Calculated properties

amorphous In-Ga-O with In:Ga = 2:1, 108 O atoms, melt-quench model no. 6, without defects; r²SCAN (remark: not checked against measurements; a learned potential made the glass); standard deviation over atoms of the initial-state O 1s shift: 0.29 eV; lowest initial-state O 1s binding-energy shift (relative to their mean): -0.64 eV; highest initial-state O 1s binding-energy shift (relative to their mean): 0.80 eV